Simulation summary

the Ru(CH₂CHCH₂)₂* + H* → Ru(CH₂CHCH₂)* + CH₃CHCH₂* step on the (0001) surface of Ru was studied in r2SCAN+rVV10//rev-vdW-DF2 (remark: the same calculation in rev-vdW-DF2 missed its lab check; the barrier may be far too high, as the path may not begin at the reactant's lowest pose), where its energy barrier measured from the isolated adsorbed reactants equals 1.81 eV.

Within rev-vdW-DF2, the CH₂C(C)O* + O* → CHC(C)O* + OH* step on the (110) surface of Mo (remark: this method missed its lab check) is found to have an energy barrier measured from the isolated adsorbed reactants of 1.75 eV.